1. Ca2F2Te [Fmmm, no. 69]: DFT-r2SCAN volume 19.5 Å³ per atom
2. ordered Mg0.75Zn0.25O [P-6m2, no. 187]: DSH calculated band gap 5.81 eV